With RPBE ΔSCF on r²SCAN+rVV10 geometries, we obtain for a surface Ru atom (bonded to 6 Al and 4 Ru, and to Br of the adsorbate; 0.1 Å above the adsorbate-free surface's top heavy atom) beside intact adsorbed HBr on pristine RuAl(110) (areal coverage of 1.00 per square nanometer) (remark: its lab check passed, but had no case like this; at best metastable, as a reacted form is lower) a ruthenium 3d5/2 core-electron binding energy shift (ΔCEBE) from the same level in the substrate of 0.06 eV.